With HSE06, we obtain for NiGa2SnO6 [R3] a calculated band gap of 3.52 eV.